CrAsTe (No. 29) by r²SCAN → magnitude of the Cr spin magnetic moment with spin-orbit coupling 2.99 Bohr magnetons, magnitude of the As spin magnetic moment with spin-orbit coupling 0.16 Bohr magnetons, total spin moment (SOC included) 3.00 μB per formula unit
HgNi2TeO6 (No. 146) by r²SCAN+U → magnitude of the Ni spin magnetic moment with spin-orbit coupling 1.69 Bohr magnetons
LaNpCl6 (P-6) by r²SCAN+U → magnitude of the Np spin magnetic moment with spin-orbit coupling 3.66 Bohr magnetons, total spin moment (SOC included) 3.88 μB per formula unit
V3W6Cr2 (No. 12) by r²SCAN → magnitude of the Cr spin magnetic moment with spin-orbit coupling 1.95 Bohr magnetons
LiNpO2(PO4) (No. 2) by r²SCAN → magnitude of the Np spin magnetic moment with spin-orbit coupling 0.73 Bohr magnetons, total spin moment (SOC included) 0.93 μB per formula unit
Cs3NaU3S8 (R-3m) by r²SCAN+rVV10 → magnitude of the U spin magnetic moment with spin-orbit coupling 1.78 Bohr magnetons, total spin moment (SOC included) 5.66 μB per formula unit
W3Mo2Cr (No. 65) by r²SCAN → magnitude of the Cr spin magnetic moment with spin-orbit coupling 0.31 Bohr magnetons, total spin moment (SOC included) 0.22 μB per formula unit
CsUPuO6 (No. 74) by r²SCAN → magnitude of the Pu spin magnetic moment with spin-orbit coupling 2.55 Bohr magnetons, total spin moment (SOC included) 2.84 μB per formula unit